Simulation summary

[rev-vdW-DF2] Al₂O₃(0001) (α phase, clean surface), ordered monolayer of the sulfonic acid C6H6O3S (R-SO3H → RSO3* + H*, R = phenyl, H* on a surface anion), coverage 2.56 molecules nm⁻², 1 per surface cell (remark: this kind of calculation missed its lab check; such changes were mostly too negative): Φ_coated − Φ_uncoated (step in E_vac at zero band bending) = 0.23 eV
[HSE06 on r²SCAN geometries] a-InGaZnO₄ at a low density of 5.24 g/cm³, O atom (neighbours Ga at 2.01 Å (which has 5 O), Zn at 2.07 Å (5 O), In at 2.16 Å (4 O), In at 2.35 Å (6 O); 2.1 Å from the defect) at an O vacancy (charge +1; the missing O was bonded to 2 In and 1 Ga; nearest metals In at 1.9 Å, In at 2.0 Å, Ga at 2.1 Å, Ga at 2.9 Å and In at 3.5 Å) (remark: not checked against measurements; a learned potential made the glass; this form is never the stable one in HSE06): isotropic hyperfine interaction constant of the ¹⁷O nucleus = -90.0 MHz, ¹⁷O hyperfine coupling A_xx (smallest-magnitude principal value) = -73.0 MHz, ¹⁷O hyperfine coupling A_yy (intermediate-magnitude principal value) = -73.0 MHz, largest-magnitude principal value of the ¹⁷O hyperfine tensor = -123 MHz